First-principles data

4H-Ge / r2SCAN meta-GGA (remark: doubtful: it includes the strain energy of another functional's geometry) / energy difference ΔE with respect to the P43212 phase: -159.5 meV per atom
high quartz (O2Si) / GGA-PBEsol / energy difference ΔE with respect to the P43212 phase: 6.92 meV per atom